Simulation summary

r²SCAN-L gives neutral antisite Cu on the Al sublattice (Cu_Al) (next to 8 Al, 1 Mo and 3 Ta) in TaMoCuAl8 (Cm) (33-site supercell) an electronic density of states near the Fermi level (within about 0.4 eV) of 0.281 states/eV per atom.

LDA predicts that hcp gold(11-20) surface (4.3 Å thick film) has a theoretical band-gap energy of 0.00 eV. Experimentally, bulk Au (phase not stated) has a band gap of 0 eV (a metal, no gap).

vdW-DF2 predicts that NaCl-type magnesium selenide has a volume of 22.0 Å³/atom.

HSE gives Cs2InBiI6 (R3) (remark: doubtful) a conduction-band effective mass of 0.19 m_e.

HSE gives silver nickelate(001) surface (C2/c) (5.0 Å thick film) a valence band maximum below the vacuum level of 6.16 eV.

GGA-PBEsol gives Cd2HfSnO6 (P2_1/c) an orientationally averaged effective hole mass (harmonic average) of 2.634 m_e and a ΔE_mix vs. Pnma CdSnO3 and Pnma CdHfO3 of -4.152 meV atom⁻¹.

v2-sregTM predicts that a (10-11) slab of zirconium diboride (about 13 Å thick, with tantalum in place of the outermost zirconium) has a work function φ of 4.58 eV.

r²SCAN predicts that Hf4CN3 (P-3m1) has a theoretical band-gap energy of 0.00 eV.